According to HSE06 ΔSCF on r2SCAN+rVV10 geometries, a surface Ge atom (bonded to 3 Ge, and to Ti of the adsorbate; 0.4 Å below the adsorbate-free surface's top heavy atom) beside the adsorbed product of the step TiCl4 → TiCl3* + Cl* on bare (100)-oriented germanium surface with asymmetric dimers in a primitive (2×2) pattern (θ = 0.78 nm⁻²) (remark: its lab check passed, but had no case like this; a 3p hole stands in for the 3d one; the product may have lower forms) has a core-level Ge 3d5/2 binding energy (from the vacuum level of the adsorbate-free surface, calibrated to one measured line) of 33.72 eV and a core-level Ge 3d5/2 binding-energy shift (relative to the substrate's own line) of -0.11 eV.